Computed values

crystal & space group & method & remark & magnetic moment [μB per atom] \\
\hline
CrAs3O6 & Aem2 & r2SCAN+U & - & 0.00 \\
Ca3As4 & P2_1/c & r2SCAN & - & 0.00 \\
SrPt(CN)4 & I4_1/a & r2SCAN & - & 0.00 \\
(POCl3)(Cl2) & Pc & r2SCAN+D4 & - & 0.00 \\
Na2TiTeO6 & R3 & PBE & - & 0.00 \\
Ce2Co3Ge5 & Ibam & r2SCAN & - & 0.00 \\
LaMg2ScO5 & Cmcm & r2SCAN & - & 0.00 \\
Rb2DyCuSe3 & R-3m & r2SCAN & 4f moments left out & 0.00 \\
L12 Ag3In & - & r2SCAN & - & 0.00 \\
AgMn4F12 & Im-3m & PBE & - & 1.00 \\
NdTc2Si2 & I4/mmm & r2SCAN & 4f moments left out; the magnetic order is undecided & 0.25 \\
RbRh(SO4)2 & C2/m & r2SCAN+rVV10 & - & 0.00 \\
TiTaNbMo & F-43m & r2SCAN+rVV10 & - & 0.00 \\
Ba2HgPdO4 & P4/mmm & r2SCAN & - & 0.00 \\
CsCuI3 & I4/mmm & r2SCAN & - & 0.00 \\
CrSbSe & P2_13 & PBE & - & 1.00 \\
AgPtTe4 & P-3m1 & r2SCAN+rVV10 & - & 0.00 \\
NaRa2IO6 & R-3m & r2SCAN & - & 0.00 \\
BaFe2S3 & Amm2 & r2SCAN & - & 0.00 \\
Li8MgGe & R3m & PBE & - & 0.00 \\
La3BiSe3 & C2 & r2SCAN+rVV10 & - & 0.00 \\
ZrAl & P4/mmm & r2SCAN & - & 0.00 \\
VTeSe & P2_1/m & r2SCAN & the magnetic order is undecided & 0.00 \\
S3Cl & C2/m & r2SCAN+D3 & - & 0.00 \\